r²SCAN predicts that ordered AgIn<sub>0.5</sub>Ga<sub>1.5</sub> (R-3m, no. 166) has a density of states at the Fermi energy of 0.32 per eV per atom.